DFT results

cubic ZnS, Au atom occupying a Zn lattice site, total magnetization (μB): 2 for q = +1, 1 for q = 0
functional: HSE06 hybrid DFT
remark: such barriers missed their lab check, and real ones can be far lower
Marcus capture barrier (hole capture at charge 0): 0.00 eV

interstitial O at the Σ3 (111)[1-10] symmetric tilt grain boundary in CsCl-type IrAl, one solute atom per 0.62 nm²
functional: RPBE
remark: not checked against measurements; the fracture surfaces are metastable
Rice-Wang change in the work of separation per solute atom (negative if embrittling) (solute left where the cleavage finds it): -0.82 eV

TaCl$_{5}$ adsorbed on the Si-terminated TaSi$_{2}$(10$\bar{1}$2) surface pre-covered by 17.7 Ta nm⁻², slab area 1.53 × 10⁻¹⁴ cm² per cell
functional: r2SCAN+rVV10//rev-vdW-DF2
remark: the same calculation in rev-vdW-DF2 missed its lab check on clean surfaces; the surface itself rearranges; an adsorbed state may be short-lived; it may split as it lands; the layer has a lower arrangement that the search missed
adsorption energy (negative if bound): -6.87 eV
change in adsorption energy from the clean surface (positive if weaker): -5.01 eV

reaction Ti(CH3)(Cp)* → Ti(Cp)* + CH3* on Si/Ti-terminated C54-TiSi2(131) (axes a < b < c)
functional: optB88-vdW//rev-vdW-DF2
remark: the same calculation in rev-vdW-DF2 missed its lab check
activation barrier from the adsorbed reactant: 1.04 eV

aminated m-HfO$_{2}$(001) with 3.8 bridging NH$_{2}$/nm² and 3.8 bridging OH/nm², surface Hf atom (bonded to 5 O and N, and to N of the adsorbate; 1.2 Å below the adsorbate-free surface's top heavy atom) beside intact adsorbed N2H4, adsorbed at an areal density of 0.95/nm²
functional: PBEsol ΔSCF on r2SCAN+rVV10 geometries
remark: its lab check passed, but had no case like this; the surface is metastable, as it has a lower form; its calibration, in a metal, may not carry over; less sure for a transition metal in a compound
core-level Hf 4f7/2 binding energy (from the vacuum level of the adsorbate-free surface, calibrated to one measured line): 20.23 eV

low-cristobalite SiO$_{2}$ (101) facet terminated by single silanols at 4.9/nm², C atom (in C5H5MgO3; bonded to H, 2 C and Mg) of the adsorbed product of the step O-Mg(C5H5)* + O3 → O-Mg(C5H5O3)* (earlier: MgCp2 binds at O-H and loses Cp as CpH), adsorbed at an areal density of 0.61/nm²
functional: HSE06 ΔSCF on r2SCAN+rVV10 geometries
remark: not checked against measurements; the product may have lower forms
core-level C 1s binding-energy shift (relative to C bonded to H, 2 C and Mg in gaseous MgCp2): -1.61 eV

β-Ga$_{2}$O$_{3}$, Ag atom occupying a Ga lattice site, charge state -1, total spin 1/2, Ga site with CN = 6 (avg. Ga–O 2.00 Å), point group ≈ C1
functional: r2SCAN on HSE06 geometries
net spin on all the Ag atoms: 0.51 electrons
net spin on all the Ga atoms: 0.01 electrons
net spin on all the O atoms: 0.48 electrons

HfO2/SiO2 on Si0.75Ge0.25(001) strained to Si, added S atom (bonded to 1 Si at 1.99 Å; 1.6 Å into the amorphous SiO2 from the Si0.75Ge0.25/SiO2 interface at the channel's lower face) at a Si dangling bond (backed by two Ge and one O) with added S (charge 0; spin moment 1 μB; 0.8 Å into the amorphous SiO2 from the Si0.75Ge0.25/SiO2 interface at the channel's lower face) in a stack
functional: r2SCAN ΔSCF on HSE06 geometries
remark: atoms' shifts narrowly missed their lab check; one small model of the interface; the alloy is an ordered stand-in; the mean of any spin-split line; includes a move of the unpaired electrons, which photoemission may not show
core-level S 2p3/2 binding energy (from the valence band maximum of Si0.75Ge0.25, calibrated to one measured line): 159.76 eV